Within LDA, MgCdHgZnTe₄ in I-4 is found to have an effective mass of electrons of 0.07 m₀. Within r2SCAN, In₄Ga₂As₅P in Cm is found to have an effective mass of electrons of 0.03 m₀. InBr₃ in C2/m was studied in LAK, where its effective mass of electrons equals 0.40 m₀. Cd₈ZnHg₃S₂Se₁₀ in P1 was studied in r2SCAN, where its effective mass of electrons equals 0.07 m₀. Zr2SnPtS8 in C2/m was studied in PBE+D3(BJ) (remark: doubtful), where its effective mass of electrons equals 0.55 m₀. Within r2SCAN, Mg₃STe₂ in C2/m (remark: doubtful) is found to have an effective mass of electrons of 0.27 m₀. A nanosheet of Sb₄S₃Se₃ in P2/m (1 layer) was studied in LDA, where its effective mass of electrons equals 0.14 m₀. YScIn₂N₄ in Cm was studied in PBEsol, where its effective mass of electrons equals 0.16 m₀.